| Compound | Space group | System | Functional | Result | observed |
|---|---|---|---|---|---|
| Sn3Ge5 | P-43m, cubic | - | r2SCAN meta-GGA | calculated density 5.479 g cm⁻³; average nearest-neighbor distance 2.559 Å; a-axis length 6.018 Å; Sn–neighbour distance averaged over the 4 closest atoms 2.640 Å | - |
| ZrSnTe4 | P2/m, monoclinic | two-dimensional crystal, 1L | PBE+D3(BJ) | computed bandgap 0.00 eV | - |
| Mg2TiSiO6 | Cm, monoclinic | neutral O vacancy (next to 1 Si), supercell size: 30 atoms | DFT (PBE) | largest displacement magnitude among host-lattice atoms 0.308 Å | - |
| WC-type TaN(11-20) surface | - | 8.8-Å-thick slab | revPBE | work function Φ 4.33 eV | TaN (phase not stated): work function = 4.3 eV (film, approximate, gate metal) |